crystal & case & method & remark & result \\
\hline
Ti(C$_6$H$_6$)$_2$ on Si-precovered (15.4 nm⁻²), Si-terminated C54-TiSi$_2$(111) & periodic surface cell of 1.82 square nanometres & optB88-vdW//rev-vdW-DF2 & the same calculation in rev-vdW-DF2 missed its lab check on clean surfaces; the surface itself rearranges; the layer is metastable & surface binding energy of the adsorbate, E$_b$ (negative if bound) -1.69 eV; change in adsorption energy relative to the clean surface (positive = weaker binding) -0.53 eV \\
benzaldehyde adsorbed on amorphous Al2O3 with 7.2 OH per nm² & coverage 0.90 per nm², intact & ωB97M-V//r²SCAN+rVV10 & not checked against measurements; one small patch, and a learned potential made the glass; the surface is metastable, as it has a lower form & adsorption energy, negative when adsorption is favourable -1.23 eV \\
PH$_3$ on a β-Si$_3$N$_4$(0001) substrate with NH$_2$ and NH areal densities of 6.0 and 6.0 nm⁻², respectively & undissociated, 0.67 molecules/nm² & rev-vdW-DF2//r²SCAN+rVV10 & not checked against measurements & adsorption energy, negative when adsorption is favourable -0.21 eV \\
Si$_2$Cl$_6$ on hydroxyl-covered rutile SnO$_2$ (110) with μ1-OH and bridging OH densities of 4.7 and 4.7 nm⁻², respectively & undissociated, 0.78 molecules/nm² & ωB97M-V//r²SCAN+rVV10 & not checked against measurements; depends on the slab's thickness; at best metastable, as a reacted form is lower in r2SCAN+rVV10 & adsorption energy, negative when adsorption is favourable -0.70 eV \\
HI adsorbed on α-cristobalite SiO2(101) with 2.4 OSiMe3 and 2.4 OH per nm² & coverage 0.61 per nm², intact & rev-vdW-DF2//r²SCAN+rVV10 & not checked against measurements; one of several forms of this termination & adsorption energy, negative when adsorption is favourable -0.31 eV \\
GaCl3 adsorbed on amorphous HfO2 with 6.7 OH per nm² & coverage 0.84 per nm², intact & HSE06-D3//r²SCAN+rVV10 & not checked against measurements; one small patch, and a learned potential made the glass; counts from the monomer, though the vapour can be largely dimers; a bond of the surface opens & adsorption energy, negative when adsorption is favourable -2.53 eV \\
acetic acid adsorbed on Si0.5Ge0.5(100)-(2×1), with one H on each dimer atom & coverage 0.82 per nm², intact & HSE06-D3//r²SCAN+rVV10 & not checked against measurements; one random arrangement of the alloy; at best metastable, as a reacted form is lower in r2SCAN+rVV10 & adsorption energy, negative when adsorption is favourable -0.38 eV \\
Hhfac adsorbed on Al-terminated θ-CuAl2(001) & Hhfac: hexafluoroacetylacetone (enol) & rev-vdW-DF2 & this method missed its lab check & surface binding energy of the adsorbate, E$_b$ (negative if bound) -3.00 eV; formation energy referenced to gas-phase H$_2$O, CH$_4$, HF and H$_2$ 6.75 eV \\
HMe-amd adsorbed on Si-terminated NiSi2(111) & HMe-amd: N,N'-dimethylacetamidine & RPBE//rev-vdW-DF2 & the same calculation in rev-vdW-DF2 missed its lab check & surface binding energy of the adsorbate, E$_b$ (negative if bound) -0.43 eV; formation energy referenced to gas-phase CH$_4$, NH$_3$ and H$_2$ 4.89 eV \\
Mo(PhEt)2 adsorbed on Mo(110) precovered with 9.1 H per nm² & 1.75 nm² cell, PhEt: ethylbenzene & r²SCAN+rVV10//rev-vdW-DF2 & the same calculation in rev-vdW-DF2 missed its lab check on clean surfaces & surface binding energy of the adsorbate, E$_b$ (negative if bound) -2.18 eV; change in adsorption energy relative to the clean surface (positive = weaker binding) 0.34 eV \\
Sn(NMe2)4 adsorbed on Si(111), with one H on each top Si atom & undissociated, 0.87 molecules/nm² & HSE06-D3//r²SCAN+rVV10 & not checked against measurements & adsorption energy, negative when adsorption is favourable -0.62 eV \\
EtNH2 adsorbed on hydroxylated monoclinic ZrO2(-111), with 4.5 bridging OH per nm² & coverage 0.75 per nm², intact & rev-vdW-DF2//r²SCAN+rVV10 & not checked against measurements & adsorption energy, negative when adsorption is favourable -1.22 eV \\
MoO2Cl2 adsorbed on Si-terminated Mo5Si3(110) & - & optB88-vdW//rev-vdW-DF2 & the same calculation in rev-vdW-DF2 missed its lab check & surface binding energy of the adsorbate, E$_b$ (negative if bound) -2.56 eV; formation energy relative to Mo(s), HCl(g), H$_2$O(g) and H$_2$(g) -3.41 eV \\
OH adsorption complex on clean Rh(111) & undissociated, 1.01 molecules/nm² & r²SCAN+rVV10 & this method missed its lab check & adsorption energy, negative when adsorption is favourable -3.10 eV \\
atomic O adsorbed on bare wurtzite ZnO(10-10) & surface coverage 0.75 /nm² & r²SCAN+rVV10 & not checked against measurements; a bond of the surface opens & adsorption energy, negative when adsorption is favourable -1.81 eV; binding energy relative to ½ O$_2$ (negative = more stable than ½ O$_2$) 1.02 eV \\
3-hexyne adsorbed on Ru(0001), with a quarter layer of O in hcp hollows (2×2) & undissociated, 0.99 molecules/nm² & vdW-DF2 & not checked against measurements & adsorption energy, negative when adsorption is favourable -1.55 eV \\
HCl adsorption complex on clean Cu(100) & undissociated, 0.99 molecules/nm² & rev-vdW-DF2 & the same calculation in r2SCAN+rVV10 missed its lab check; at best metastable, as a reacted form is lower in r2SCAN+rVV10 & adsorption energy, negative when adsorption is favourable -0.21 eV \\
EtSH adsorbed on GaN(0001), with NH2 on three in four of the top Ga atoms and NH3 on the rest & coverage 0.95 per nm², intact & r²SCAN+rVV10 & not checked against measurements; the slab has an unscreened polarization field & adsorption energy, negative when adsorption is favourable -0.40 eV \\
Co(CO)$_3$(NO) adsorption complex on clean Ir(111) & undissociated, 0.98 molecules/nm² & r²SCAN+rVV10 & this method missed its lab check; at best metastable, as a reacted form is lower in r2SCAN+rVV10 & adsorption energy, negative when adsorption is favourable -3.69 eV \\
CoCp(CO)2 adsorbed on AlN(0001), with NH2 on three in four of the top Al atoms and NH3 on the rest & undissociated, 1.00 molecules/nm² & HSE06-D3//r²SCAN+rVV10 & not checked against measurements; the slab has an unscreened polarization field & adsorption energy, negative when adsorption is favourable -0.60 eV \\
adsorbed SF$_4$ on unpassivated Ge(100) with a p(2×2) buckled-dimer reconstruction & undissociated, 0.78 molecules/nm² & rev-vdW-DF2//r²SCAN+rVV10 & the same calculation in r2SCAN+rVV10 missed its lab check; at best metastable, as a reacted form is lower in r2SCAN+rVV10 & adsorption energy, negative when adsorption is favourable -0.48 eV \\
AlMe3 adsorbed on hydroxylated anatase TiO2(001), with 4.7 terminal OH per nm² & undissociated, 0.78 molecules/nm² & RPA@PBEsol//r²SCAN+rVV10 & not checked against measurements; the real surface's reconstruction is left out; counts from the monomer, though the vapour can be largely dimers; at best metastable, as a reacted form is lower in r2SCAN+rVV10 & adsorption energy, negative when adsorption is favourable -1.18 eV \\
atomic N adsorbed on bare bixbyite Y2O3(111) & coverage 0.52 per nm² & rev-vdW-DF2//r²SCAN+rVV10 & not checked against measurements & adsorption energy, negative when adsorption is favourable -2.21 eV; binding energy relative to ½ N$_2$ (negative = more stable than ½ N$_2$) 2.95 eV \\
Al(C$_2$H$_5$)$_2$(acac) adsorbed on the Al/Sc-terminated (111) surface of Al$_3$Sc & acac: acetylacetonate & rev-vdW-DF2 & this method missed its lab check & surface binding energy of the adsorbate, E$_b$ (negative if bound) -1.48 eV; formation energy relative to Al(s), CH$_4$(g), H$_2$O(g) and H$_2$(g) 4.76 eV \\
N$_2$ on Si-terminated CoSi$_2$(111) with 16.1 preadsorbed Si atoms per nm² & periodic surface cell of 1.12 square nanometres & optB88-vdW//rev-vdW-DF2 & the same calculation in rev-vdW-DF2 missed its lab check on clean surfaces & surface binding energy of the adsorbate, E$_b$ (negative if bound) -0.11 eV; change in adsorption energy relative to the clean surface (positive = weaker binding) 0.02 eV \\
SiBr$_4$ on (110)-oriented tetragonal MoSi$_2$ with a mixed Mo/Si terminating layer & - & optB88-vdW//rev-vdW-DF2 & the same calculation in rev-vdW-DF2 missed its lab check & surface binding energy of the adsorbate, E$_b$ (negative if bound) -2.55 eV; formation energy referenced to gas-phase HBr, SiH$_4$ and H$_2$ -5.64 eV \\